Simulation summary

Compound  Space group  Theory  Volume [Å³ per atom]
hexagonal InScO<sub>3</sub>  P6<sub>3</sub>/mmc, No. 194  GGA-PBE  13.3
rhombohedral LaSbRu<sub>2</sub>O<sub>6</sub>  R3, No. 146  GGA-PBE  12.4